Calculated properties

crystal; space group; case; theory; remark; work function [eV]
yttrium zirconium selenide (YZrSe3); P2_1/m; (010) slab, 5.7 Å thick layer; DFT-LDA; -; 4.5
UPt intermetallic; R-3m; (11-20) slab, 5.7 Å thick layer; HSE; -; 3.5
Te2As2S; -; substitutional antimony on the tellurium site (site 1 of 2) in a sheet, 1 in every 12 substituted; r²SCAN; doubtful; 5.3
Mg6MnGa2 intermetallic; P-62m; (10-10) slab, 20.8 Å thick layer; vdW-DF-cx; not the ground state; 3.9